Task: estimate the r2SCAN-D4//ωB97X-D3(BJ) result for the gas-phase dissociative ionization e⁻ + Ga(vinyl) → Ga⁺ + C2H3 + 2 e⁻ (remark: not checked against measurements).
Answer: thermochemical threshold at 0 K 9.02 eV

Q: What does rev-vdW-DF2//r2SCAN+rVV10 give for rearranged, initially bare β-Ga₂O₃(010) with 2.9 O/nm² each replaced by 2 Cl (1.37 nm² cell) (remark: a rebuilt layer, which a real surface needn't reach)?
A: The change in vacuum level on surface modification, aligned to the potential in the slab interior is -0.32 eV.

Task: estimate the PBEsol on HSE06 geometries result for O replacing As in GaAs (gallium monoarsenide) (charge 0, spin 1/2, about C3v symmetry, nucleus: As with 4 Ga at 2.45 to 2.51 Å, 4.57 Å from the atom with the most spin, mean of 6 alike) (remark: this charge is never the stable one; the isotropic part lacks core polarization; in a test radical the isotropic part was over 25% off the all-electron value).
Answer: Fermi contact hyperfine constant of ⁷⁵As 5.67 MHz and ⁷⁵As anisotropic HFCC (A∥ − A_iso)/2 2.48 MHz

Q: What does ωB97M-V//ωB97X-D3(BJ) give for the removal of NCO from gaseous ScCl₂(NCO) to leave ScCl₂ (remark: not checked against measurements; unsure, as CCSD(T) disagrees)?
A: The bond dissociation energy at 0 K is 5.13 eV.

Q: What does r2SCAN-D4/SMD//B3LYP-D4 give for the aqueous cleavage of the Si-N bond of SiF2-NH in the ring SiF2NH(SiH2NH)2 (a cluster model of silicon nitride) by water (3 further explicit waters, in pure water, associative path) (remark: this method missed its lab check; the change with temperature is unreliable; ωB97M-V's Si-N barriers are far below those from measured etch rates)?
A: The decadic logarithm of the Eyring–Polanyi rate per bond in s⁻¹ at 80 °C in neat water is 3.7 and the decadic logarithm of the Eyring–Polanyi rate per bond in s⁻¹ at 160 °C in neat water is 3.8.

Q: What does DFT (LDA) give for a (110) SrTiO₃/SrZrO₃ perovskite SL (1 and 1 cation planes in turn, stress-free, space group P21, pseudocubic axes a ≤ b) (remark: not checked against measurements; omits the quantum motion that keeps real SrTiO3 non-polar)?
A: The average polar displacement of Ti along a is 0.000 Å, the mean Ti polar displacement ⟨u_b⟩ is 0.000 Å and the mean polar displacement Δ_Ti along c is 0.185 Å.

Task: estimate the r2SCAN+rVV10 result for the reaction C6H9* + H2 → hexyne + H* at a full inhibitor layer of 3-hexyne (bound by hexyne → C6H9* + ½ H2; 3.2 per nm²) on bare Ru(0001) slab (1.57 nm² cell).
Answer: d_TS(H–C) of the bond formed in the reaction 1.60 Å, transition-state distance of the cleaved H-H bond 4.04 Å, C-Ru interatomic distance at the TS geometry (min. of 7 bonds broken in the reaction) 2.05 Å, longest carbon–ruthenium distance in the transition state among the 7 such bonds broken in the reaction 2.26 Å, lower bound on the saddle-point imaginary frequency 931 cm⁻¹ and zero-point energy difference between the transition state and the separated reactants 0.07 eV

Task: estimate the optB88-vdW//rev-vdW-DF2 result for MoF5 adsorbed on Mo(110) precovered with 23.2 B per nm² (1.12 nm² cell) (remark: the same calculation in rev-vdW-DF2 missed its lab check on clean surfaces; a ligand has nearly left the adsorbed molecule).
Answer: adsorption energy E_ads (negative = bound) -2.15 eV

Task: estimate the DFT-r2SCAN result for an interstitial O2 molecule in amorphous In-Ga-Zn oxide (In:Ga:Zn = 1:3:6) (charge 0, as a triplet O2 molecule, with O bonded to no metal, and O bonded to no metal) (remark: a learned potential made the glass).
Answer: length of the O-O bond 1.210 Å, maximum harmonic wavenumber ν̃_max of the defect atoms, host held fixed 1549 cm⁻¹ and average net Bader charge on that O -0.06 e

Q: What does transition-state theory on optB88-vdW//r2SCAN+rVV10 give for bis(ethylcyclopentadienyl)ruthenium adsorbed on a full inhibitor layer of 3-hexyne (bound by hexyne + H* → C6H11*; 3.0 per nm²), less one molecule per cell, on m-ZrO₂(1̄11) hydroxylated with 4.5 bridging OH nm⁻² (1.33 nm² cell, gas at 10 Pa) (remark: not checked against measurements; the reference layer relaxed to a lower form; with estimated vibrations)?
A: The log10 of the equilibrium site occupancy (fraction of sites) by the intact molecule at 250 °C, neglecting reactions is -5.9.

Q: What does scalar-relativistic ωB97M-V give for an isolated neutral Br–Cs atom pair (lowest electronic state found, relative to the separate atoms) (remark: not checked against measurements)?
A: The pair interaction energy at an interatomic distance of 0.3 Å is 11142.7 eV, the pair interaction energy at an interatomic distance of 0.35 Å is 7603.1 eV, the pair interaction energy at an interatomic distance of 0.4 Å is 5241.8 eV, the pair interaction energy at an interatomic distance of 0.45 Å is 3713.6 eV, the pair interaction energy at an interatomic distance of 0.5 Å is 2728.5 eV and the pair interaction energy at an interatomic distance of 0.6 Å is 1583.5 eV.

Task: estimate the r2SCAN+rVV10 result for the removal of one surface atom as SiF4(g) on mono-H-terminated Si(100)-(2×1) (one H bonded to each dimer atom) following adsorption of 5.1 HF per nm² (1.18 nm² cell) (remark: not checked against measurements; a rebuilt layer, which a real surface needn't reach; an upper bound).
Answer: minimum removal energy over the sites sampled, any ligands coming from the surface 1.08 eV

Task: estimate the ωB97M-V without VV10//ωB97X-D3(BJ) result for gaseous ZrCpCl3 (name: trichloro(cyclopentadienyl)zirconium).
Answer: permanent dipole moment 4.26 D

Q: What does ωB97M-V//PBE0-D3(BJ) give for the gas-phase reaction SiH2F2 → SiHF + HF (remark: not checked against measurements)?
A: The enthalpy of reaction at 298 K is 332.6 kJ/mol.

Task: estimate the optB88-vdW//rev-vdW-DF2 result for SiHF₂* -> SiF₂* + H* on RhSi(011) with the MnP structure, Si-terminated, in the b < a < c setting (remark: the same calculation in rev-vdW-DF2 missed its lab check).
Answer: reaction barrier measured from the adsorbed reactant 0.28 eV

Q: What does rev-vdW-DF2//r2SCAN+rVV10 give for the reaction SnCl3* + F* + HCl(g) → SnCl4* + HF(g) at a top Sn atom (originally bonded to 6 F) on SnF₄(001) (1.65 nm² cell) (remark: not checked against measurements; a state may be metastable)?
A: The ΔE of ligand uptake is 0.16 eV.